DFT results

DFT-r2SCAN predicts that tetragonal InAl$_{2}$PAs$_{2}$ [I-4m2] (uniaxial strain ε = -3% along [110]) has a strain-induced change in total energy of 4.805 meV/atom and a uniaxial stress σ (positive in tension) of -2.067 GPa.

DFT-r2SCAN gives cubic KTaO$_{3}$ [Pm-3m] (uniaxial strain ε = -1% along [111]) a strain-induced change in total energy of 1.104 meV/atom and a uniaxial stress σ (positive in tension) of -2.781 GPa.

PBEsol+D3(BJ) predicts that wurtzite CdTe [P6$_{3}$mc] ((11-20) in-plane biaxial strain of +3%) has a strain-induced change in total energy of 11.67 meV/atom and an average in-plane stress (tensile positive) of 1.932 GPa.

optPBE-vdW gives Cs2Cu2Cl2IBr [Amm2] (+1.5% uniaxial strain along [001]) a strain-induced change in total energy of 0.280 meV/atom and a uniaxial stress σ (positive in tension) of 0.219 GPa.

CHGNet 0.3.0+D3(BJ) (machine-learned potential) predicts that tetragonal MgBeGe$_{2}$P$_{4}$ [I-4] ((001) in-plane biaxial strain of -1.2%) has a strain-induced change in total energy of 0.274 meV/atom and an average in-plane stress (tensile positive) of -0.193 GPa.

rigid-ion Morse (force field) gives Sc4TiO8 [C2/m] (+1.5% biaxial strain in the (010) plane) (remark: doubtful: it relaxed to a cell whose proportions differ from the given one's by over 8%) a strain-induced change in total energy of 4.502 meV/atom and an average in-plane stress (tensile positive) of 3.621 GPa.

DFT-r2SCAN predicts that tetragonal GeS$_{2}$ [I-42d] (uniaxial strain ε = +1.2% along [110]) has a strain-induced change in total energy of 0.138 meV/atom and a uniaxial stress σ (positive in tension) of 0.245 GPa.

MACE-MPA-0 (machine-learned potential) gives orthorhombic SrO$_{3}$ [Aea2] (applied [100]–[010] shear of +1.5%) (remark: doubtful: it relaxed to a cell whose proportions differ from the given one's by over 8%) a strain-induced change in total energy of 0.294 meV/atom and a stress in shear of 0.423 GPa.